First-principles data

formula, space group, case, method, result
tantalum disulfide (TaS2), "Pa-3, no. 205", -, r2SCAN meta-GGA, electronic density of states near the Fermi level (within about 0.4 eV) 0.815 states/eV per atom
CaSnCl4, "C2/m, no. 12", lattice parameters set to CaSnBr4 values, HSE06 hybrid DFT, calculated lowest direct band-gap energy E_dir 4.124 eV; hole effective mass mh* harmonically averaged over directions 1.493 m0